MS-PBEl gives vanadium incorporated on the ruthenium sublattice in hexagonal ruthenium monoboride (RuB) [#187] (1 in 18) a DOS near E_F (about ±0.4 eV) of 0.342 states/eV per atom. HSE06 predicts that silicon incorporated on the gallium sublattice (Si_Ga) (4-fold site) in triclinic Ga2In4N5As [#1] (1 in 4) has a DOS near E_F (about ±0.4 eV) of 0.079 states/eV per atom. PBEsol gives a neutral silicon vacancy (V_Si) (site 3 of 5) in trigonal Sn5Ge2Si5 [#156] (36-atom cell) a DOS near E_F (about ±0.4 eV) of 0.200 states/eV per atom. r2SCAN gives a neutral palladium self-interstitial (Pd_i) in triclinic Pd4MgAs2 [#1] (28-atom cell) a DOS near E_F (about ±0.4 eV) of 0.335 states/eV per atom. PBEsol gives titanium incorporated on the niobium sublattice (Ti_Nb) in monoclinic Fe9Nb2La [#12] (1 in 6) (remark: doubtful) a DOS near E_F (about ±0.4 eV) of 1.151 states/eV per atom, a spin polarisation near the Fermi level of -16.92 %, a net μ_spin per cell of 40.06 μ_B and a largest single-site spin moment (m_max) of 2.150 μ_B. r2SCAN-L predicts that cubic Zn20Fe2Ti [#227] has a DOS near E_F (about ±0.4 eV) of 0.344 states/eV per atom. HSE06 gives hexagonal Al3Cu2Y [#191] a DOS near E_F (about ±0.4 eV) of 0.220 states/eV per atom. r2SCAN+D4 gives a neutral strontium vacancy (V_Sr) in hexagonal Ag6Sr2Ba [#191] (27-atom cell) a DOS near E_F (about ±0.4 eV) of 0.355 states/eV per atom.